Q: What does DFT-r2SCAN give for Ca2Ru3CuGe4 (P-4m2)?
A: The formation energy is -0.48 eV per atom.

Task: estimate the DFT-r2SCAN result for Sr3Pd2Pt2Ga4 (P-3m1).
Answer: formation energy -0.73 eV per atom

Task: estimate the r2SCAN+rVV10 result for CrTiSe4 (P2/m).
Answer: formation energy -0.97 eV per atom

Task: estimate the DFT-r2SCAN result for CrMnRu2 (Amm2).
Answer: formation energy 0.06 eV per atom

Task: estimate the r2SCAN+rVV10 result for CaInBi (Cmcm).
Answer: formation energy -0.67 eV per atom

Task: estimate the DFT-r2SCAN result for SrCa2SbO6 (R-3).
Answer: formation energy -2.44 eV per atom

Task: estimate the r2SCAN+rVV10 result for C4H12Cl3N4O2Rh (P-1).
Answer: formation energy -0.40 eV per atom

Q: What does r2SCAN+rVV10 give for CsBa2YBr8 (P2/m)?
A: The formation energy is -2.27 eV per atom.

Q: What does DFT-r2SCAN give for MnPd2Au2 (C2/m)?
A: The formation energy is -0.31 eV per atom.

Q: What does DFT-r2SCAN give for HfMn12 (C2)?
A: The formation energy is 0.03 eV per atom.

Q: What does DFT-r2SCAN give for Hf2ZrMn (P4/mmm)?
A: The formation energy is 0.02 eV per atom.

Q: What does DFT-r2SCAN give for Ti2MoIr (P4/mmm)?
A: The formation energy is -0.67 eV per atom.

Task: estimate the r2SCAN+U result for KMnClF2 (P4/mmm).
Answer: formation energy -2.61 eV per atom

Task: estimate the DFT-r2SCAN result for LaMg3Pd (P2_1/m).
Answer: formation energy -0.39 eV per atom

Task: estimate the r2SCAN+rVV10 result for C15H20N2O (Cc).
Answer: formation energy -0.13 eV per atom

Task: estimate the DFT-r2SCAN result for Ti2RhPtCu2Al2 (P-4m2).
Answer: formation energy -0.72 eV per atom

Q: What does r2SCAN+rVV10 give for TlBaTaSe4 (P2_1/m)?
A: The formation energy is -1.24 eV per atom.

Q: What does DFT-r2SCAN give for Zr2MoGa2 (P4/mbm)?
A: The formation energy is -0.51 eV per atom.

Q: What does r2SCAN+U give for Mg6ZnCrO8 (P4/mmm)?
A: The formation energy is -2.67 eV per atom.

Q: What does r2SCAN+U+rVV10 give for RbSrVBr6 (P-31c)?
A: The formation energy is -1.67 eV per atom.

Q: What does r2SCAN+rVV10 give for BiIrI6 (C2)?
A: The formation energy is -0.31 eV per atom.

Task: estimate the DFT-r2SCAN result for Au2ZrGa (Fm-3m).
Answer: formation energy -0.46 eV per atom

Task: estimate the r2SCAN+rVV10 result for HgBi2 (P-3m1).
Answer: formation energy 0.06 eV per atom

Task: estimate the DFT-r2SCAN result for Ti2CrMn5B2 (P4/mbm).
Answer: formation energy -0.30 eV per atom